At the r2SCAN+U level, tetragonal Ca3CoSe4O12 (I41/a, No. 88) shows a volume per atom of 16.2 Å^3/atom.